DFT results

Compound & Symmetry & Method & Result \\
\hline
SnSi2 & Imma & r2SCAN meta-GGA & formation energy 0.15 eV/atom \\
Ta$_2$NbSi$_6$ & C222 & PET-MAD-S 1.6 (machine-learned potential) & volume 14.3 Å³/atom \\